| Formula | Space group | Case | Method | Remark | Result |
|---|---|---|---|---|---|
| Cu2O(100) with 5.6 bridging OH per nm² (a model of copper's native oxide) | - | reaction CoCp2 → C10H9Co* + H* (by C-H scission; CoCp2 = bis(cyclopentadienyl)cobalt), 1.43 nm² cell | HSE06-D3(BJ)//r²SCAN+rVV10 | r2SCAN+rVV10 missed its lab check on barriers; a higher saddle may lie on the way | activation barrier (from the adsorbed state) 1.49 eV; transition-state energy (relative to the separated reactants) 0.66 eV |
| fourth intermediate in the aqueous cleavage of the Si-N bond of Si(NH2)3-NHSiH3 (a cluster model of silicon nitride) by water (helped by ethylenediamine) | - | 3 further explicit waters, etchant at 1 mol/L, associative path; at this point: adduct | ωB97M-V/SMD//B3LYP-D4 | - | Si-N Wiberg bond order (bond to the leaving group) 0.42; intrinsic atomic orbital charge on the central Si 1.71 e; intrinsic atomic orbital charge on the leaving N -0.95 e; Si-O Wiberg bond order (new bond) 0.72 |
| gas-phase reaction ZrF3 → ZrF2 + F | - | - | a collision-limit estimate on r²SCAN-D4//PBE0-D3(BJ) with Lindemann falloff | not checked against measurements; a ground state's spin is unsure | log10 of an upper bound on the rate constant in s⁻¹ (300 °C, in 100 Pa of N2) -46.4 |
| slab model of the tetragonal Hf0.5Zr0.5O2 (001) surface (P42/nmc, free-standing, 6 cation layers) | - | indexing cell: 3.6 × 3.6 × 5.2 Å, cation order: alternating Hf/Zr planes, HCl coverage: 2 per 26 Å² cell on each face | LDA on r²SCAN+rVV10 geometries | not checked against measurements; sensitive to the arrangement of H | magnitude of the difference between its faces' vacuum levels 0.00 eV |
| dissociative electron attachment to gas-phase SeO2(OH) forming OH⁻ and SeO2 | - | - | CCSD(T)//ωB97X-D3(BJ) | not checked against measurements | thermochemical threshold energy at 0 K -0.85 eV |
| Rh(C2H5)F2 adsorbed on the Al/Rh-terminated RhAl(110) surface | - | - | optB88-vdW//rev-vdW-DF2 | the same calculation in rev-vdW-DF2 missed its lab check | formation energy (against Rh(s), CH4(g), HF(g) and H2(g)) 0.28 eV |
| fcc Rh(111) / 7 atomic planes of N-terminated WC-type TaN(0001) / fcc Rh(111) junction | - | stack listed bottom to top, 16:13:16 surface unit cells, maximum strain 1%, twist between close-packed rows of successive crystals 14° then 14°, leads twinned | LAK + Landauer transport | the same calculation in r2SCAN missed its lab check on sharp joins of pure metals; an idealized interface | specific resistance 9.44 fΩ m²; mean electron reflection probability 95.5 %; Landauer conductance per area 0.1012 ×10¹⁵ S/m² |
| a-InGaZnO4 (cooling rate 270 K/ps) | - | In atom (bonded to 5 O; 3.03 Å from the defect) at an O vacancy holding one H (charge -1; as H on metal; the missing O was bonded to 1 In, 1 Ga and 2 Zn; nearest metals Zn at 1.8 Å, In at 2.0 Å, Ga at 2.2 Å, Zn at 2.3 Å and In at 3.4 Å) | DFT (r2SCAN) | such values missed their lab check, which had only other elements; a learned potential made the glass; it may ionize in a larger cell; metals trap two of the electrons, and in HSE06 such forms are almost never as stable as charge +1; includes a lasting rearrangement of the glass; the sign means little, as η is near 1 | quadrupole coupling C_Q of ¹¹⁵In 164 MHz; field-gradient asymmetry η 0.90 |
| amorphous SiOCN with 11% H (modelled as Si40O40N18C10H14) | - | reaction Si-N + NH3 → Si-NH2 + H-N of one molecule with one Si-N bond, at one 1.77 Å bond picked as typical, with the attacked Si bonded to 1 O and 3 N, and the leaving N to 3 Si at angles of 119° and 122° to the bond, with the molecule beside it, before it reacts | r²SCAN+rVV10 | the glass is a bond-switching model | distance from the attacked Si to the leaving N 1.77 Å; distance from the attacked Si to the molecule's N 5.39 Å; distance from the molecule's N to the transferred H 1.02 Å; distance from the leaving N to the transferred H 6.28 Å |
| reaction Ni(acac)2(g) + 4 SiH2Cl2(g) → NiSi2(s) + 2 CH3C(O)CHCCH2(g) + 2 SiCl2(g) + H2(g) + 4 HCl(g) + 2 H2O(g) | - | acac: acetylacetonate | RPBE//rev-vdW-DF2 | this method missed its lab check, putting depositions too far uphill | electronic reaction energy 7.24 eV; reaction free energy with each gas at 1 bar (200 °C) 2.50 eV; reaction free energy with each gas at 1 bar (300 °C) 1.59 eV; reaction free energy with each gas at 1 bar (400 °C) 0.67 eV |
| gas-phase dissociative electron attachment e⁻ + GeMe3(NHtBu) → GeMe2(NHtBu)⁻ + CH3 | - | - | r²SCAN-D4//ωB97X-D3(BJ) | not checked against measurements | thermochemical threshold energy at 0 K 1.76 eV |
| BCl3 on Si(100)-(2×1) with each dimer atom capped by a single Cl | - | molecular adsorption, coverage 0.85 nm⁻² | r²SCAN+rVV10 | - | shortest nonbonded distance from adsorbate B to surface Cl 3.33 Å; largest change in B-Cl bond length on adsorption 0.003 Å |
| bare alpha-Al2O3 (0001) | - | C atom (bonded to H and 3 F) of intact adsorbed CHF3, surface coverage 0.73 nm⁻² | HSE06 ΔSCF on r²SCAN+rVV10 geometries | its lab check passed, but had no case like this; less sure, as electrons probably drifted into a level that the hole pulls down | core-level C 1s binding energy (from the vacuum level of the adsorbate-free surface, calibrated to one measured line) 298.49 eV |
| grain-boundary Co in fcc Cu (Σ13 symmetric tilt, plane (431), axis [-111]) | - | substitutional solute on the Cu site, 3.07 atoms nm⁻² | DFT (LDA) | - | magnetic moment of the Co solute 1.34 μB |
| Cu(P(CH3)3)(acac) adsorbed on Al-terminated θ-CuAl2(001) | - | acac: acetylacetonate | r²SCAN+rVV10//rev-vdW-DF2 | the same calculation in rev-vdW-DF2 missed its lab check; a bond is so stretched that an adsorbate may be little more than its pieces | adsorption energy (negative if bound) -3.98 eV; formation energy (against Cu(s), CH4(g), H2O(g), PH3(g) and H2(g)) 3.92 eV |
| Cl interstitial in amorphous In-Ga-Zn-O (In:Ga:Zn = 3:2:1) | - | site with chloride when q = -1, Cl–Ga and Cl–In bond lengths 2.33 and 2.79 Å respectively, n-type limit with E_F at the CBM, vs. 1/2 Cl2 | HSE06 (relaxed in HSE06) | a learned potential made the glass; not checked against measurements; one site in one model | formation energy (charge -1) -1.14 eV |
| B-Ta2O5 | #15 | F_O, Wyckoff position 8f, coordinated by 2 Ta at 1.92 Å on average | DD-RSH-CAM | - | distance from the F atom to its nearest neighbour, Ta (charge +1) 2.00 Å; displacement of the F atom from the lattice site (charge +1) 0.06 Å; distance from the F atom to its nearest neighbour, Ta (charge 0) 2.05 Å; displacement of the F atom from the lattice site (charge 0) 0.10 Å |
| gas-phase dissociation ZrCp2Cl2⁻ → ZrCp2Cl⁻ + Cl | - | - | ωB97M-V//ωB97X-D3(BJ) | not checked against measurements; a ground state's spin is unsure | dissociation energy at 0 K 4.86 eV |
| gaseous (3-dimethylaminopropyl)dimethylindium (InMe2(dmp)) | - | In atom (bonded to 3 C and N), isolated molecule | r²SCAN on r²SCAN+rVV10 geometries | - | Bader charge of In (ground state) 1.22 e; Bader charge of In (with the core hole, counting its charge) 1.56 e |
| F in place of one Ti atom 1.3 Å below the Si-terminated C49-TiSi2(021) surface | - | axes a < c < b, F relaxes off the site | rev-vdW-DF2 | the real surface would probably be partly covered by its own adatoms; a host atom moved far off its site; metastable, as the impurity lies lower away from the site | height of F above the clean surface's top atoms -0.63 Å; displacement of F from the lattice site 1.58 Å; distance from F to the nearest Si 1.67 Å; Bader charge of F -0.90 e; largest displacement of a host atom 1.43 Å |
| O vacancy decorated with 2 H atoms near the amorphous Al2O3/amorphous InGaZnO4 interface | - | 1.5 Å from interface 1 on the amorphous InGaZnO4 side | DFT (r2SCAN) | one site in one model; one charge is only metastable; the glass itself may hold the carrier; the passivant doesn't stay bonded at the defect; includes a wider rearrangement of the stack; the same calculation in HSE06 missed its lab check | transition level above valence band of amorphous InGaZnO4 (+4/+2) 1.55 eV |
| Y3Os8B6 | #69 | r2SCAN-relaxed structure, a < b < c | LAK | - | ballistic conductance per area (across the (001) plane) 0.461 ×10¹⁵ S/m²; ballistic conductance per area (across the (100) plane) 0.484 ×10¹⁵ S/m²; ballistic conductance per area (across the (010) plane) 0.417 ×10¹⁵ S/m²; ballistic conductance per area (across the (110) plane) 0.469 ×10¹⁵ S/m²; ballistic conductance per area (across the (101) plane) 0.482 ×10¹⁵ S/m²; ballistic conductance per area (across the (011) plane) 0.445 ×10¹⁵ S/m² |
| restructured bare (0001)-oriented beta-Si3N4 surface after exchanging 1.3 × 10¹⁴ N atoms/cm² for 3 F apiece | - | surface area of 1.50 nm² per cell | r²SCAN+rVV10 | a rebuilt layer, which a real surface needn't reach | mean Bader charge (added F bonded to 1 Si) -0.87 e; mean F-Si bond length (added F bonded to 1 Si) 1.573 Å |
| isolated system of one neutral chlorine atom and one neutral iron atom | - | head-on approach along the lowest potential curve found, at the stated c.m. energy | scalar-relativistic LDA | not checked against measurements | distance of closest approach (at 1 eV) 1.499 Å; distance of closest approach (at 3 eV) 1.445 Å; distance of closest approach (at 10 eV) 1.318 Å; distance of closest approach (at 30 eV) 1.132 Å; distance of closest approach (at 100 eV) 0.882 Å; distance of closest approach (at 300 eV) 0.687 Å |